Simulation summary

At the ωB97M-V//PBE0-D3(BJ) level, the gas-phase reaction Al(CH3CH(CH2)CH3)2(N(CH3)2) → Al(CH3CH(CH2)CH2)(CH3CH(CH2)CH3) + HN(CH3)2 (remark: not checked against measurements) shows a reaction enthalpy ΔrH at T = 298 K of 189.6 kJ/mol.
According to ωB97M(2)//PBE0-D3(BJ), the gas-phase reaction SiH3N(C(CH3)(NCH(CH3)2))(CH(CH3)2) → HiPr-amd + SiH2 (HiPr-amd: N,N'-diisopropylacetamidine) (remark: not checked against measurements) has a reaction enthalpy ΔrH at T = 298 K of 269.4 kJ/mol.
At the ωB97M-V//PBE0-D3(BJ) level, the gas-phase reaction Bi(vinyl)3 → BiH(vinyl)2 + C2H2 (remark: not checked against measurements) shows a reaction enthalpy ΔHr at T = 298 K of 152.6 kJ/mol, a Gibbs free energy of reaction at 298 K and 1 bar of 105 kJ/mol, a Gibbs free energy of reaction at 500 K and 1 bar of 71 kJ/mol and a Gibbs free energy of reaction at 700 K and 1 bar of 37 kJ/mol.
According to PBE0-D3(BJ)//ωB97X-D3(BJ), the gas-phase protolysis RuCp2 + N2H4 → Ru(NH2NH)Cp + CpH (remark: the same calculation in ωB97M-V missed its lab check on transition metals' reaction enthalpies) has an enthalpy change of the reaction at 298 K of 232.1 kJ/mol.
At the ωB97M-V//ωB97X-D3(BJ) level, the gas-phase abstraction Pt(MeCp)(CH3)3 + Cl → Pt(MeCp)(CH2)(CH3)2 + HCl (remark: this method missed its lab check on transition metals' reaction enthalpies) shows an enthalpy change of the reaction at 298 K of -13.9 kJ/mol, a ΔG of reaction at 100 °C and 1 bar of -24.1 kJ/mol, a ΔG of reaction at 200 °C and 1 bar of -27.3 kJ/mol, a ΔG of reaction at 300 °C and 1 bar of -30.6 kJ/mol and a ΔG of reaction at 400 °C and 1 bar of -34.0 kJ/mol.
According to ωB97M-V//ωB97X-D3(BJ), the oxidative addition reaction [Rh(acac)] + NH3 → [RhH(acac)(NH2)] in the gas phase (acac: acetylacetonate) (remark: this method missed its lab check on transition metals' reaction enthalpies; a ground state's spin is unsure) has an enthalpy change of the reaction at 298 K of -58.4 kJ/mol, a ΔG of reaction at 100 °C and 1 bar of 2.0 kJ/mol, a ΔG of reaction at 200 °C and 1 bar of 18.5 kJ/mol, a ΔG of reaction at 300 °C and 1 bar of 34.8 kJ/mol and a ΔG of reaction at 400 °C and 1 bar of 50.9 kJ/mol.
At the ωB97M-V//PBE0-D3(BJ) level, the gas-phase reaction IrF3 + SiH4 → IrHF2 + SiH3F (remark: not checked against measurements) shows a reaction enthalpy ΔHr at T = 298 K of -215.4 kJ/mol, a Gibbs free energy of reaction at 298 K and 1 bar of -217 kJ/mol, a Gibbs free energy of reaction at 500 K and 1 bar of -219 kJ/mol and a Gibbs free energy of reaction at 700 K and 1 bar of -221 kJ/mol.
At the ωB97M(2)//PBE0-D3(BJ) level, the gas-phase reaction GeMe4 + NH3 → GeMe3(NH2) + CH4 (remark: not checked against measurements) shows a reaction enthalpy ΔHr at T = 298 K of -24.8 kJ/mol.
According to PBE0-D3(BJ), the gas-phase reaction Zr(NMe2)4 → ZrH(NMe2)3 + MeN=CH2 (remark: not checked against measurements) has a reaction enthalpy ΔHr at T = 298 K of 198.2 kJ/mol and a ΔS_rxn at 298 K and 1 bar of 161 J/(mol K).
According to CCSD(T)//PBE0-D3(BJ), the gas-phase reaction Al(hfac)(CH3)2 → Al(CF2C(O)CHC(CF3)O)(CH3) + CH3F (hfac: hexafluoroacetylacetonate) (remark: not checked against measurements) has a reaction enthalpy ΔrH at T = 298 K of 131.8 kJ/mol.
According to rev-vdW-DF2//PBE0-D3(BJ), the gas-phase reaction Si(CH3)3(OH) → Si(CH2)(CH3)2 + H2O (remark: not checked against measurements) has a reaction enthalpy ΔrH at T = 298 K of 296.3 kJ/mol.
At the optB88-vdW//PBE0-D3(BJ) level, the gas-phase reaction Ru(Me-amd)2(CO)2 → RuH(Me-amd)(CO)2 + CH3NC(CH3)NCH2 (Me-amd: N,N'-dimethylacetamidinate) (remark: not checked against measurements) shows a reaction enthalpy ΔrH at T = 298 K of 197.7 kJ/mol.
At the PBE0-D3(BJ)//ωB97X-D3(BJ) level, the gas-phase reaction HfCpCl3 + cyclo[OSiH2OSiH2OSiH2OSiH2] → Hf(OSiH2OSiH2OSiH2OSiH2Cl)CpCl2 (second reactant: a molecular model of a siloxane ring of four Si; surface modeled: silica) (remark: not checked against measurements) shows an enthalpy change of the reaction at 298 K of -1.2 kJ/mol.
At the PW6B95-D3(BJ)//ωB97X-D3(BJ) level, the gas-phase insertion Al(CH3)3 + SiF2 → Al(SiF2CH3)(CH3)2 shows an enthalpy change of the reaction at 298 K of -132.2 kJ/mol.
According to RPBE//PBE0-D3(BJ), the gas-phase reaction CH2CHCHCCCH2 → CH2CHCCCCH + H2 (remark: not checked against measurements) has a reaction enthalpy ΔrH at T = 298 K of 142.7 kJ/mol.
According to rev-vdW-DF2//PBE0-D3(BJ), the gas-phase reaction AlFI2 → AlFI + I (remark: not checked against measurements) has a reaction enthalpy ΔrH at T = 298 K of 306.0 kJ/mol.
At the optB88-vdW//PBE0-D3(BJ) level, the gas-phase reaction CH2CO → CH2 + CO (remark: not checked against measurements) shows a reaction enthalpy ΔrH at T = 298 K of 358.8 kJ/mol.
According to RPBE//PBE0-D3(BJ), the gas-phase reaction IrCl(CO)3 → Ir(CO)3 + Cl (remark: not checked against measurements) has a reaction enthalpy ΔrH at T = 298 K of 342.6 kJ/mol.
According to r²SCAN-D4//PBE0-D3(BJ), the gas-phase reaction Cu(NEt2) → CuH + EtN=CHMe (remark: not checked against measurements) has a reaction enthalpy ΔHr at T = 298 K of 65.5 kJ/mol.
According to ωB97M-V//PBE0-D3(BJ), the gas-phase reaction CH3CH(OH)CH2NCH2 → CH3CH(CH2)OH + CH2N (remark: not checked against measurements) has a reaction enthalpy ΔrH at T = 298 K of 317.9 kJ/mol.
At the ωB97M-V//PBE0-D3(BJ) level, the gas-phase reaction Ir(allyl)(chd) + NH3 → Ir(NH2)(chd) + propene (chd: 1,3-cyclohexadiene) (remark: not checked against measurements) shows a reaction enthalpy ΔHr at T = 298 K of 48.6 kJ/mol, a Gibbs free energy of reaction at 298 K and 1 bar of 39 kJ/mol, a Gibbs free energy of reaction at 500 K and 1 bar of 31 kJ/mol and a Gibbs free energy of reaction at 700 K and 1 bar of 24 kJ/mol.
According to PW6B95-D3(BJ)//ωB97X-D3(BJ), the gas-phase conversion of AlF3 to Al(OOH)F2 via protonolysis by H2O2 with release of HF has an enthalpy change of the reaction at 298 K of 23.8 kJ/mol.
At the rev-vdW-DF2//PBE0-D3(BJ) level, the gas-phase reaction SiI3N(C(CH3)(NCH3))(CH3) → SiIN(C(CH3)(NCH3))(CH3) + I2 (remark: not checked against measurements) shows a reaction enthalpy ΔrH at T = 298 K of 215.7 kJ/mol.
At the CCSD(T)//PBE0-D3(BJ) level, the gas-phase reaction ZnH2 + H2O → ZnH(OH) + H2 (remark: not checked against measurements) shows a reaction enthalpy ΔHr at T = 298 K of -41.7 kJ/mol.